According to LDA+SOC, hexagonal SnCdSeTe (P6_3mc, no. 186) (lattice fixed to that of SnZnSeTe) (remark: doubtful: the gap is so narrow that the bands may be crossed or inverted) has a theoretical smallest direct gap of 0.387 eV.